According to HSE, the (110) surface of Ru2Co3 (Immm) (8.4 Å film) has a calculated band gap Eg of 0.00 eV.

According to r²SCAN, a neutral aluminum vacancy (next to 6 Al, 4 Cu and 4 Ir) in tetragonal Ru3IrCu2Al6 (#123) (48-atom supercell) has a DOS within ~0.4 eV of EF of 0.454 states/eV per atom.